Computed values

| Compound | Symmetry | Method | V/N [Å^3/atom] |
|---|---|---|---|
| Pt₂NiGa intermetallic | Pmmn, No. 59 | r2SCAN meta-GGA | 13.8 |